First-principles data

crystal; case; theory; remark; top harmonic frequency among the H vibrations [cm-1]; net Bader charge of H [e]
V_O + 1H defect complex in a-InGaZnO4 (270 K/ps quench); charge -1, H coordinated by In at 1.85 Å and Ga at 1.93 Å, nearest-neighbour O of H at 2.53 Å; r2SCAN; "a learned potential made the glass; this method's wavenumbers just missed their lab check"; 1387; -0.45